Computed values

m-hafnium oxide, ruthenium substitutional on hafnium (RuHf), charge +2, spin 1, about C1 symmetry, nucleus: O with 1 Ru at 2.02 Å and 3 Hf at 2.19 to 2.31 Å, 2.02 Å from the atom with the most spin | PBEsol on HSE06 geometries | isotropic ¹⁷O hyperfine coupling a -1.93 MHz | axial ¹⁷O hyperfine coupling b (A∥ = a + 2b) 3.60 MHz | quadrupole coupling eQVzz/h of ¹⁷O -5.80 MHz | net spin on the atom (in its Voronoi cell) 0.068 electrons
monoclinic ordered Hf$_{0.5}$Zr$_{0.5}$O$_{2}$ (#7), native oxygen interstitial (O$_{\mathrm{i}}$), polar orthorhombic phase, Hf and Zr in alternate (001) planes, charge +1, spin 1/2, about C1 symmetry, nucleus: O with 1 O at 1.31 Å, 2 Zr at 2.15 to 2.22 Å and 1 Hf at 2.86 Å, part of the defect, 1.31 Å from the atom with the most spin | r2SCAN on HSE06 geometries (remark: this charge is never the stable one; in a test radical the isotropic part was over 25% off the all-electron value) | isotropic ¹⁷O hyperfine coupling a -42.0 MHz | axial ¹⁷O hyperfine coupling b (A∥ = a + 2b) -59.2 MHz
low quartz (silica), pair made of a boron substitutional on silicon and a gallium substitutional on silicon (BSi–GaSi), charge -1, spin 1/2, about C1 symmetry, nucleus: O with 1 B at 1.53 Å and 1 Ga at 1.91 Å, with the most spin | r2SCAN on HSE06 geometries (remark: in a test radical the isotropic part was over 25% off the all-electron value) | isotropic ¹⁷O hyperfine coupling a -100 MHz | axial ¹⁷O hyperfine coupling b (A∥ = a + 2b) -123 MHz
theta-alumina, aluminum–oxygen divacancy (VAl–VO), charge 0, spin 1/2, on the Al site with 4 O at a mean 1.77 Å and the O site with 3 Al at a mean 1.83 Å, about Cs symmetry, nucleus: O with 4 Al at 1.81 to 2.03 Å, 2.61 Å from the atom with the most spin, mean of 2 alike | DD-PBE0 on HSE06 geometries | isotropic ¹⁷O hyperfine coupling a -7.94 MHz | axial ¹⁷O hyperfine coupling b (A∥ = a + 2b) -5.03 MHz | quadrupole coupling eQVzz/h of ¹⁷O -1.00 MHz | net spin on the atom (in its Voronoi cell) 0.026 electrons